monolayer MoSSe (S-Mo-Se from bottom to top) on monolayer WSe$_2$ with AbA CbC stacking, stacking order: bottom → top, anions: uppercase, in-plane lattices: strained to match
functional: r²SCAN+rVV10
remark: not checked against measurements
calculated energy band gap: 0.69 eV